{"formula": "a free-standing (001) film of 6 cation layers cut from polar orthorhombic (Pca21) Hf0.5Zr0.5O2", "case": "polar axis c, Hf and Zr in alternate planes, at -1.5% biaxial strain, bare, faces named by its polarization as cut", "xc": "PBEsol on r2SCAN+rVV10 geometries", "remark": "not checked against measurements", "E_bulk(parent crystal, same strain) − E_bulk(monoclinic P21/c, unstrained) [meV per cation]": 74.9}